Computed values

- BaSrPb2Te4 (P2/m): SOGGA formation energy -0.99 eV/atom